| formula | space group | functional | energy of formation [eV per atom] |
|---|---|---|---|
| F2N2RbRe | C2/c | DFT-PBEsol | -1.1 |